r2SCAN run on Au5Ag (Cmmm), +0.5% uniaxial strain along [010] finished: longest distance from Ag to its first shell of neighbours = 2.926 Å, mean transverse strain = -0.213 %
r2SCAN run on Au3Ag4 (Immm), +3.6% axial strain in the [010] direction finished: longest distance from Ag to its first shell of neighbours = 2.953 Å, mean transverse strain = -1.387 %
r2SCAN run on SrAgIn (Imm2), -0.75% biaxial strain in the (001) plane finished: longest distance from Ag to its first shell of neighbours = 3.604 Å, strain normal to the (001) plane = 0.731 %